r2SCAN run on orthorhombic Na2CaCdAs2 [Pmc2_1] finished: electron mass (along a) = 0.094 m_e, electron mass (along c) = 0.11 m_e, electron mass (along b) = 0.13 m_e
r²SCAN+U run on RaFeTeO6 [P312] finished: electron mass (in the ab plane) = 1.4 m_e, electron mass (along c) = 4.8 m_e
r2SCAN run on K3Nd(PO4)2 [P21/m] finished: electron mass (along b) = 0.63 m_e, electron mass (at 18° from the normal to the ab plane) = 1.2 m_e, electron mass (at 18° from a) = 1.8 m_e
r²SCAN+U run on Li2MnSn3O8 [R-3m] finished: electron mass (in the ab plane) = 0.36 m_e, electron mass (along c) = 0.43 m_e
r2SCAN run on orthorhombic AgAsS [Pnma] finished: electron mass (along b) = 0.12 m_e, electron mass (along c) = 0.83 m_e, electron mass (along a) = 1.1 m_e
r2SCAN run on monoclinic AgHf(BO3)2 [C2/c] finished: electron mass (at 3° from [101]) = 2.9 m_e, electron mass (at 10° from [10−1]) = 6.3 m_e
r2SCAN run on trigonal KSO3Cl [P-3m1] finished: electron mass (in the ab plane) = 1.4 m_e, electron mass (along c) = 0.87 m_e
r²SCAN+rVV10 run on monoclinic C13H8Br3CuN2O [Pc] finished: electron mass (at 4° from a) = 2.2 m_e, electron mass (at 4° from the normal to the ab plane) = 6.0 m_e
r²SCAN+rVV10 run on triclinic C16H17ClN2O3 [P-1] finished: electron mass (along a) = 1.8 m_e, electron mass (at 2° from the normal to the ac plane) = 8.2 m_e
r2SCAN run on tetragonal CsK2CuO2 [I4/mmm] finished: electron mass (in the ab plane) = 0.61 m_e, electron mass (along c) = 21 m_e
r2SCAN run on Ti3SnO8 [Immm] finished: electron mass (along c) = 0.73 m_e, electron mass (along a) = 0.77 m_e, electron mass (along b) = 6.0 m_e
r2SCAN run on orthorhombic Nb2O(PO4)2 [Cmce] finished: electron mass (along c) = 1.6 m_e, electron mass (along a) = 6.6 m_e, electron mass (along b) = 6.8 m_e
r²SCAN+rVV10 run on triclinic C15H14N2OS2 [P-1] finished: electron mass (along a) = 3.4 m_e, electron mass (at 5° from b) = 42 m_e
r²SCAN+rVV10 run on triclinic C11H10N2O6 [P-1] finished: electron mass (at 7° from [1−10]) = 30 m_e
r²SCAN+rVV10 run on trigonal Ra2NH [P-3m1] finished: electron mass (in the ab plane) = 0.27 m_e, electron mass (along c) = 0.23 m_e
r²SCAN+rVV10 run on orthorhombic RbNp2Cl7 [Cmmm] finished: electron mass (along c) = 6.1 m_e, electron mass (along b) = 7.2 m_e, electron mass (along a) = 16 m_e